{"formula": "NbLi3Te4 (1 1 0) surface", "sg": "P-43m", "xc": "r2SCAN+rVV10", "remark": "perhaps lowered by a distortion", "surface formation energy [J m⁻²]": 0.30}
{"formula": "NbTaO4 (1 1 0) surface", "sg": "I41md", "xc": "r²SCAN", "surface formation energy [J m⁻²]": 1.07}